Calculated properties

* amorphous oxide of Ga and Zn in the atomic ratio 5:1, O atom (bonded to 2 Ga and 1 Zn; 2.86 Å from the defect) at an O vacancy (charge 0; the missing O was bonded to 3 Ga; nearest metals Ga at 1.5 Å, Ga at 1.6 Å, Ga at 2.1 Å, Ga at 3.6 Å and Ga at 3.7 Å): r2SCAN meta-GGA (remark: such values missed their lab check; a learned potential made the glass) C_Q(¹⁷O) 4.81 MHz, asymmetry parameter η of the electric field gradient tensor 0.55